Q: What does HSE06-D3(BJ)//r²SCAN+rVV10 with a ωB97M-V cluster correction give for the etch step (*O)2SiF2 + HF(g) + MeOH(g) → (*O)SiF3 + *OH + CH3OH(g) (HF breaking the Si-O back bond, with MeOH as the proton's relay; once the site has reacted with 1 HF) on amorphous SiO2 slab terminated with OH at an areal density of 4.1 nm⁻² (at the Si that starts bonded to F at 1.57, F at 1.58, O at 1.60 and O at 1.61 Å, whose 1.61 Å bond breaks, 1.45 nm² cell) (remark: r2SCAN+rVV10 missed its lab check on barriers; a higher saddle may lie on the way; one patch of a glass that a learned potential made; one site of one small amorphous model; the surface is metastable, as it has a lower form)?
A: The activation barrier (from the adsorbed state) is 0.55 eV, the transition-state energy (relative to the separated reactants) is -0.95 eV, the reverse barrier (from an intermediate) is 0.23 eV and the overall barrier (largest rise from any state to a later one, desorption included) is 0.91 eV.